According to PBE0-D3(BJ)//ωB97X-D3(BJ), gaseous Re(HCOO)Cl4 (remark: the singlet is spin-contaminated, so the true gap may be twice this; strong spin-orbit coupling is left out) has a spin-state splitting (singlet minus triplet) of 28.6 kJ/mol.
At the PW6B95-D3(BJ)//ωB97X-D3(BJ) level, gaseous Re(NH2NH)Cl4 (remark: the singlet is spin-contaminated, so the true gap may be twice this; strong spin-orbit coupling is left out) shows a spin-state splitting (singlet minus triplet) of 24.1 kJ/mol.
According to r2SCAN-D4//ωB97X-D3(BJ), gaseous MoCl3F (remark: the singlet is spin-contaminated, so the true gap may be twice this) has a spin-state splitting (singlet minus triplet) of 42.9 kJ/mol.
At the ωB97M-V//ωB97X-D3(BJ) level, gaseous Re(CH3CH(CH3)O)Cl4 (remark: the singlet is spin-contaminated, so the true gap may be twice this; strong spin-orbit coupling is left out) shows a spin-state splitting (singlet minus triplet) of 30.3 kJ/mol.
According to PW6B95-D3(BJ)//ωB97X-D3(BJ), gaseous W(GeH3O)(OH)Cl2 (remark: strong spin-orbit coupling is left out) has a spin-state splitting (singlet minus triplet) of 17.4 kJ/mol.
According to r2SCAN-D4//ωB97X-D3(BJ), gaseous Ru(OH)F5 (remark: the singlet is spin-contaminated, so the true gap may be twice this; spin-contaminated) has a spin-state splitting (singlet minus triplet) of 18.8 kJ/mol.
According to r2SCAN-D4//ωB97X-D3(BJ), gaseous Ni(Me-amd)I (Me-amd: N,N'-dimethylacetamidinate) (remark: the singlet is spin-contaminated, so the true gap may be twice this) has a spin-state splitting (singlet minus triplet) of 32.6 kJ/mol.
At the PBE0-D3(BJ)//ωB97X-D3(BJ) level, gaseous Mo(HCOO)CpCl2 (remark: the singlet is spin-contaminated, so the true gap may be twice this) shows a spin-state splitting (singlet minus triplet) of 27.6 kJ/mol.
According to PBE0-D3(BJ)//ωB97X-D3(BJ), gaseous Ir(SiClF2)Cl2 (remark: the singlet is spin-contaminated, so the true gap may be twice this; strong spin-orbit coupling is left out) has a spin-state splitting (singlet minus triplet) of 17.6 kJ/mol.
At the r2SCAN-D4//ωB97X-D3(BJ) level, gaseous Co(cyclo[C(CH2CH2)CHCHCHCH])(EtCp) (remark: a species has a lower, rearranged form) shows a spin-state splitting (singlet minus triplet) of -1.0 kJ/mol.